Simulation summary

Formula & Space group & Functional & Result \\
\hline
Sn3SbSe2 & #62 & r²SCAN+rVV10 & mean Bader charge on tin atoms 0.72 e; mean Bader charge on antimony atoms -0.42 e; mean Bader charge on selenium atoms -0.87 e \\
CrPt3Cu2 & #65 & r2SCAN & mean Bader charge on chromium atoms 1.11 e; mean Bader charge on platinum atoms -0.60 e; mean Bader charge on copper atoms 0.35 e \\
LiPdAl2 & Fm-3m & r2SCAN & mean Bader charge on lithium atoms 0.83 e; mean Bader charge on palladium atoms -3.51 e; mean Bader charge on aluminum atoms 1.34 e \\
BaCrC & #129 & r²SCAN+rVV10 & mean Bader charge on barium atoms 0.75 e; mean Bader charge on chromium atoms 1.05 e; mean Bader charge on carbon atoms -1.70 e \\